Within r²SCAN+rVV10, rhombohedral HgRb2GeBr6 (No. 148) is found to have a conduction-band density-of-states effective mass of 0.52 m_0, a N_C (300 K) of 9.4e+18 cm⁻³, an E_CB2 − E_CB1 of 3.46 eV, a hole effective mass of 0.50 m_0, a valence band DOS mass of 2.1 m_0 and an effective density of states for holes at T = 300 K of 7.6e+19 cm⁻³.

Within r2SCAN, the 57Fe Mössbauer spectrum of monoclinic FeAsTe (No. 4) is found to have a mean isomer shift δ (vs. α-Fe) of 0.33 mm/s.